Simulation summary

When silanol-terminated alpha-cristobalite SiO2 (101) surface (4.9 single OH/nm²) after a HF uptake of 1.2 molecules/nm² (1.63 nm^2 surface supercell) is calculated with r2SCAN+rVV10, the highest occupied level of the slab (relative to vacuum) is -8.13 eV and the lowest unoccupied level of the slab (relative to vacuum) is -1.78 eV.
We ran r2SCAN on r2SCAN+rVV10 geometries on the reaction Si-CH3 + H2O → Si-OH + CH4 of one molecule with one Si-CH3 bond in organosilicate glass (SiCOH) with CH3/Si = 1 (Si22C22O33H66 model) (for one representative 1.84 Å Si–C bond, attacked Si coordinated by 3 O and 1 C, leaving C by 3 H and 1 Si, at 109°, 112° and 112° to the breaking bond) (remark: the same calculation in r2SCAN+rVV10 missed its lab check on reaction energies; the glass is a bond-switching model) and found that its reaction energy (from the free gas and the empty glass, with the by-product removed to the gas, negative if favourable) is -1.28 eV.
When Rh on W's site in amorphous W36Si14N50 (mean over sites) is calculated with r2SCAN meta-GGA (remark: not checked against measurements; a learned potential made the glass; some hops differ from the host atom's; only 2 sites gave a value; sites were chosen for an easy hop of the host's atom), the binding energy to a neighbouring W vacancy (positive if they attract) is 0.11 eV.
We ran transition-state theory on r2SCAN+rVV10 on the reaction O-H* + Ru(EtCp)(dmpd) → O-Ru(EtCp)* + Hdmpd (Ru(EtCp)(dmpd) = (2,4-dimethylpentadienyl)(ethylcyclopentadienyl)ruthenium) on amorphous Al2O3 with 7.2 OH/nm² (cell footprint 1.11 nm², gas pressure set to 10 Pa) (remark: not checked against measurements; one patch of a glass that a learned potential made; the slab has a lower form) and found that its Arrhenius activation energy of desorption of the gaseous product (250 °C) is 0.95 eV, its log10 of the prefactor of desorption of the gaseous product in s⁻¹ (250 °C) is 20.3 and its log10 of the rate constant of desorption of the gaseous product in s⁻¹ (250 °C) is 11.1.
We ran PBE0-D3(BJ)//ωB97X-D3(BJ) on the gas-phase dissociative ionization e⁻ + TiCp(OMe)3 → Ti(OMe)3⁺ + Cp + 2 e⁻ (remark: not checked against measurements) and found that its thermochemical threshold energy at 0 K is 9.52 eV.
We ran r2SCAN+rVV10 on Al0.83Sc0.17N (wurtzite, compensated vacancies, cation sites 2.08% vacant, N sites 2.08% vacant) (fully relaxed, single Al39Sc8N47 SQS) and found that its mean Bader charge of Al is 2.49 e, its mean Bader charge of Sc is 1.88 e and its mean Bader charge of N is -2.39 e.
When gaseous Ir(SiH3) (name: (silyl)iridium) is calculated with B2GP-PLYP-D3(BJ)//ωB97X-D3(BJ) (remark: the singlet is spin-contaminated, so the true gap is probably about twice this), the electronic energy of the singlet relative to the triplet is 0.25 eV.
When the band of the Si-B stretch of BH2 bonded to two Si (mixed with the motion of the slab's own bonds; the lower in wavenumber of 2 such; one mode per cell) at the reacting site after the step BH3(g) + H* → BH2* + H2(g) (at a surface Si atom) on Si(001)-2x1 with a chemisorbed H layer (supercell cross-section 2.4 nm²) is calculated with rev-vdW-DF2 (remark: the product may have lower forms), the harmonic wavenumber is 464 cm-1.
When gaseous YI3 (name: yttrium triiodide) is calculated with r2SCAN-D4//ωB97X-D3(BJ) (remark: not checked against measurements), the vertical ionization energy is 8.96 eV, the adiabatic ionization energy is 8.85 eV and the adiabatic electron affinity is 1.95 eV.
When a boron–nitrogen divacancy (VB–VN) in zinc blende boron nitride (charge -2, atom: N with 3 B at 1.46 to 1.47 Å, 1.7 Å from the defect) is calculated with r2SCAN ΔSCF (remark: such values missed their lab check), the core-level N 1s binding-energy shift (relative to the perfect crystal) is -3.65 eV, the initial-state part of the N 1s shift (relative to the perfect crystal) is -3.82 eV and the final-state (screening) part of the N 1s shift (relative to the perfect crystal) is 0.17 eV.
When the reaction Ti(NH2)CpCl* → TiCp(NH)Cl* + H* on N/Ti-terminated TiN(100) is calculated with optB88-vdW//rev-vdW-DF2 (remark: this method puts whole depositions too far uphill), the reaction energy (each species adsorbed separately) is 0.42 eV.
We ran scalar-relativistic r2SCAN on a single gas-phase pair of neutral Si and Ar atoms (lowest state identified, negative values mean the argon end is negative) and found that its dipole moment (0.45 Å apart) is 1.03 D, its dipole moment (0.5 Å apart) is 1.08 D, its dipole moment (0.6 Å apart) is 1.43 D, its dipole moment (0.7 Å apart) is 1.88 D, its dipole moment (0.8 Å apart) is 2.00 D and its dipole moment (0.9 Å apart) is 4.70 D.
When (cyclopentadienyl)tris(dimethylamido)hafnium adsorbed on a full inhibitor layer of (dimethylamino)trimethylsilane (bound by SiMe3(NMe2) + H* → SiC3H9* + C2H7N; 2.5 per nm²), less one molecule per cell, on amorphous HfO2 with 6.7 OH/nm² (cell footprint 1.19 nm², gas pressure set to 10 Pa) is calculated with transition-state theory on HSE06-D3(BJ)//r2SCAN+rVV10 (remark: not checked against measurements; one patch of a glass that a learned potential made; with estimated vibrations), the log10 of the equilibrium fractional coverage by the intact molecule, ignoring reactions (250 °C) is -3.4.
When the surface reaction COH(ads) → CO(ads) + H(ads) on ScSi(010) with mixed Sc/Si termination (c < a < b) is calculated with harmonic transition-state theory on optB88-vdW//rev-vdW-DF2 (remark: the same calculation in rev-vdW-DF2 missed its lab check on barriers; the program warned about an electronic state), the log10 of the forward rate constant in s⁻¹ (200 °C) is 8.0, the log10 of the forward rate constant in s⁻¹ (300 °C) is 8.8, the log10 of the forward rate constant in s⁻¹ (400 °C) is 9.4 and the log10 of the backward rate constant in s⁻¹ (300 °C, per site at unit coverages) is -4.8.
When the third intermediate in the aqueous cleavage of the Si-N bond of SiF3-NHSiH3 (a cluster model of silicon nitride) by NH2OH (by its O) (3 further explicit waters, etchant at 1 mol/L, associative path; at this point: adduct) is calculated with ωB97M-V/SMD//B3LYP-D4, the Si-N Wiberg bond order (bond to the leaving group) is 0.65, the intrinsic atomic orbital charge on the central Si is 1.90 e and the intrinsic atomic orbital charge on the leaving N is -1.19 e.
We ran r2SCAN+rVV10 on an O DB with two Hf back bonds near the amorphous HfO2/monolayer WSe2 interface (distance from interface 2 into the amorphous HfO2: 1.0 Å) (remark: one site in one model; shallow levels aren't counted; a metastable neutral radical may be missing) and found that its stable charge across the gap of monolayer WSe2 is -1 e.
When the coincidence interface of Al3Sc(111) with two sheets of graphene (graphene strained by 1.8% and 1.8% to fit a 3:16 surface-cell match at 30° rotation) is calculated with rev-vdW-DF2 (remark: not checked against measurements; an idealized interface), the work of cleaving inside the Al3Sc, leaving its interfacial layer attached is 2.38 J/m².
When dissociation of adsorbed CH3CH(CH3)O into CH3CHCH3* and O* on Al-terminated Al3Ti(110) is calculated with RPBE//rev-vdW-DF2 (remark: not checked against measurements), the reaction energy (each species adsorbed separately) is -0.55 eV.
We ran DFT-LDA on anatase TiO2 with 2 Ga for Ti and 1 W for Ti in 16 formula units (lowest arrangement found, stress-free, space group P-4m2, the ideal anatase cell's axes a ≤ b) (remark: not checked against measurements) and found that its lattice constant a is 3.739 Å, its lattice constant b is 3.739 Å, its lattice constant c is 9.556 Å and its volume per formula unit is 33.40 Å³.
When Y2Pd2In (P4/mbm, no. 127) (r2SCAN lattice parameters and atomic positions) is calculated with HSE06 + Boltzmann transport with a constant mean free path (remark: the same calculation in r2SCAN missed its lab check), the apparent carrier density from the size of the mean Hall coefficient at 295 K is 6.06 ×10²² cm⁻³ and the Hall mobility at 295 K per nm of mean free path is 0.451 cm²/(V s).
When the aqueous cleavage of the Si-P bond of SiH2(OH)-PH2 (a cluster model of phosphorus-doped silicon) by water (in neat water with 3 additional explicit waters, associative route) is calculated with ωB97M-V/SMD//B3LYP-D4 (remark: this method missed its lab check), the gas-phase electronic part of the Gibbs energy barrier at 25 °C is 110.1 kJ/mol, the continuum solvation part of the Gibbs energy barrier at 25 °C is -44.0 kJ/mol, the zero-point part of the Gibbs energy barrier at 25 °C is -6.4 kJ/mol, the thermal enthalpy part of the Gibbs energy barrier at 25 °C is -0.5 kJ/mol and the entropic (-TΔS) part of the Gibbs energy barrier at 25 °C is 39.9 kJ/mol.
When an N atom (bonded to 2 H, and to 2 Al of the surface) of intact adsorbed NH2 on bare Al(111) (coverage 0.91 per nm²) is calculated with r2SCAN ΔSCF on r2SCAN+rVV10 geometries (remark: its lab check passed, but had no case like this), the core-level N 1s binding energy (from the Fermi level, calibrated to one measured line) is 398.77 eV.
When double-layer α-In2Se3 with an AbBcA lower layer (4-fold side down) and a BaCcB upper layer (4-fold side up) (biaxial strain of -2%, stacking sequence read from the bottom up, capital letters denote anions) is calculated with optB86b-vdW (remark: not checked against measurements; a layer's own planes slip at some shifts, so it may keep its form only by symmetry; sensitive to the choice of valence shells), the interlayer spacing between the facing atomic planes is 2.986 Å.
When the reaction HfCl4 → HfCl3* + Cl* at a full inhibitor layer of (dimethylamino)trimethylsilane (bound by SiMe3(NMe2) → SiC5H14N* + ½ H2; 1.9 per nm²), less one molecule per cell, on bare ruthenium(0001) (cell footprint 1.57 nm², gas pressure set to 10 Pa) is calculated with transition-state theory on optB88-vdW//r2SCAN+rVV10 (remark: not checked against measurements; with estimated vibrations), the Arrhenius activation energy of the reaction from the adsorbed state (250 °C) is 0.62 eV, the log10 of the rate constant of the reaction from the adsorbed state in s⁻¹ (250 °C) is 7.1, the log10 of the reverse rate constant in s⁻¹ (250 °C) is 9.9 and the log10 of the forward rate per site in s⁻¹, ignoring the reverse reaction (250 °C) is 4.1.